Simulation summary

GaIn6As7 (I-4m2), neutral Li interstitial (Li_i), pure-element reservoirs, 28-atom supercell by r2SCAN => formation enthalpy 0.01 eV
WNb3C4 (R-3m), (11-20) surface, film thickness 7.8 Å by HSE12 (remark: doubtful: it includes the strain energy of another functional's geometry) => E_surf 3.18 J m⁻²
A15 AlMo3, Mg atom occupying an Al lattice site (Mg_Al), 1/8 substitution by rMS-RPBEl (remark: doubtful: it includes the strain energy of another functional's geometry) => ΔE_sub 2.00 eV
NbYN2 (Pnma) by r²SCAN+SOC => formation enthalpy -1.62 eV atom⁻¹
La2Cu2GeSn (P-6m2), (11-20) surface, 8.8 Å film by r2SCAN => electron work function 3.49 eV
Pb5ZnS5Te (P1), neutral S vacancy (site 1 of 5), 24-atom cell, from the pure elements by PBEsol => formation enthalpy 1.97 eV
MoN (P3m1), Zr atom occupying a Mo lattice site (Zr_Mo), 1/18 substitution by SevenNet-l3i5 (machine-learned potential) => ΔE_sub -2.88 eV
HfSb2 (I4/mcm), Zr substituting for Hf, 1 in 8 by r2SCAN => ΔE_sub -0.46 eV
NbLaPO (P4/nmm), (100) surface, film thickness 8.0 Å by r2SCAN => density of electronic states g(E) within roughly 0.2 eV on either side of the Fermi level 0.532 states/eV per atom
ZrTl2S3 (P2_1/m), Ti atom occupying a Zr lattice site (Ti_Zr), 1/4 substitution by LDA (remark: doubtful: it includes the strain energy of another functional's geometry) => ΔE_sub 0.93 eV
InSeO3F (P2_1/m) by HSE06 => volume per atom 15.1 Å³ per atom
NiRu (P3m1), (11-20) surface, film thickness 7.9 Å by HSE06 => electron work function 4.45 eV
W3CoNiAl3 (P-62c) by HSE06 => computed electronic band gap 0.00 eV
Mn4AlC2As (P-6m2), (11-20) surface, 5.8 Å film by HISS => density of electronic states g(E) within roughly 0.2 eV on either side of the Fermi level 0.309 states/eV per atom, spin polarization ratio near the Fermi energy 16.32 %, maximum local spin moment 3.314 μ_B
PdSbF6 (Fm-3m), Bi atom occupying a Sb lattice site (Bi_Sb), 1/4 substitution by MS-B86bl => density of electronic states g(E) within roughly 0.4 eV on either side of the Fermi level 0.393 states/eV per atom
Pt2CoIrLa6 (R3), neutral Pt self-interstitial (Pt_i), 30 atoms/cell by HISS => density of electronic states g(E) within roughly 0.4 eV on either side of the Fermi level 0.594 states/eV per atom
TiSc2B6 (P6/mmm) by PBEsol => formation enthalpy -0.96 eV atom⁻¹
FeRuLaSi2 (I-4m2), (100) surface, film thickness 4.1 Å by MACE-MPA-0 (machine-learned potential) => E_surf 1.65 J m⁻²
Al2TaTi3N2 (P3m1), S atom occupying a N lattice site (S_N) (next to 3 Ta and 3 Ti), 1/8 substitution by r²SCAN+D3(BJ) => ΔE_sub 3.09 eV
V2Ca3O8 (R-3m) by PBEsol => electron band mass 2.05 mₑ
Al6Ag6La (C2/m), neutral Ag-site vacancy (V_Ag) (site 2 of 3), pure-element reservoirs, 26-atom supercell by PBEsol => formation enthalpy 1.17 eV
ordered Ba0.5Sr0.5ZnO2 (Amm2) by r2SCAN => formation enthalpy -2.28 eV atom⁻¹
ordered Hf0.5Zr0.5V2 (F-43m) by optB88-vdW => density of electronic states g(E) within roughly 0.4 eV on either side of the Fermi level 1.848 states/eV per atom
CoCuSi (P-62m) by SCAN+rVV10 => density of electronic states g(E) within roughly 0.4 eV on either side of the Fermi level 0.362 states/eV per atom
NbS2, 2D sheet by LDA => density of electronic states g(E) within roughly 0.4 eV on either side of the Fermi level 0.501 states/eV per atom
Pd2AuBi (Fm-3m) by PET-OMat-S (machine-learned potential) => volume per atom 18.7 Å³ per atom
Co4Rh3 (R3m) by vdW-DF-C09 => density of electronic states g(E) within roughly 0.2 eV on either side of the Fermi level 1.388 states/eV per atom, spin polarization ratio near the Fermi energy -21.24 %, maximum local spin moment 1.672 μ_B
Ga3In2AlAs2Sb4 (C222) by PBEsol => volume per atom 22.6 Å³ per atom
Nb3CN2 (P2_1), (110) surface, film thickness 8.8 Å by vdW-DF-cx => electron work function 3.37 eV
MgCa3O4 (Pmmm), Au atom occupying a Mg lattice site (Au_Mg), 1/4 substitution by TASK => cell spin magnetic moment 0.999 μ_B, maximum local spin moment 0.471 μ_B
Pt4Sn (I4/m), (110) surface, 8.9 Å film by MS0 => density of electronic states g(E) within roughly 0.2 eV on either side of the Fermi level 0.815 states/eV per atom
ordered Hf0.6Zr0.4C (I4/mmm), (110) surface, film thickness 9.3 Å by vdW-DF3-opt1 => electron work function 4.20 eV